1. Rb2LaAcSe4 in P2/m: r2SCAN+rVV10 Vzz(La) 4.15 ×10²¹ V/m², electric field gradient asymmetry η at the lanthanum nucleus 0.16, abs(CQ) for La 20.7 MHz, La NQR frequency ν_NQR (highest line) 4.42 MHz, Vzz(Ac) 11.5 ×10²¹ V/m², electric field gradient asymmetry η at the actinium nucleus 0.23
2. lithium palladium oxide Li2Pd3O4 in Immm: r²SCAN ΔE_hull 63 meV atom⁻¹, energy of cohesion 4.03 eV/atom, D_calc 6.61 g cm⁻³
3. intermetallic CaZr2Ir2 in I4/mmm: r²SCAN Bader volume averaged over Ca sites 14.8 Å^3, Bader volume averaged over Zr sites 15.7 Å^3, Bader volume averaged over Ir sites 32.9 Å^3
4. cesium osmium oxide Cs3OsO5 in Cmcm: r²SCAN separation of the two highest valence bands in the VBM spin channel 1.59 eV
5. ytterbium rhodium hydride Yb3Rh2H12 in P-3m1: HSE calculated band gap 1.3 eV
6. C5H12N2S in C2/c: r2SCAN+rVV10 electron effective mass for density of states calculations 6.2 m_0, effective DOS Nc (T = 300 K) 3.8e+20 cm^-3, splitting between the lowest and second-lowest conduction bands 0.07 eV, effective mass (holes) 1.7 m_0, density-of-states mass md* for holes 2.5 m_0, effective density of states in the valence band at 300 K 1e+20 cm^-3
7. hafnium vanadium arsenide HfVAs in Pnma: r²SCAN abs(CQ) for V 3.44 MHz, V NQR frequency ν_NQR (highest line) 0.736 MHz, Vzz(As) -3.24 ×10²¹ V/m², electric field gradient asymmetry η at the arsenic nucleus 0.90, abs(CQ) for As 24.4 MHz, As NQR frequency ν_NQR (highest line) 13.7 MHz
8. Mo2Se4TaTe2 in P3m1: r2SCAN+rVV10 Bader volume averaged over Ta sites 15.7 Å^3, Bader volume averaged over Mo sites 14.2 Å^3, Bader volume averaged over Te sites 31.0 Å^3, Bader volume averaged over Se sites 25.8 Å^3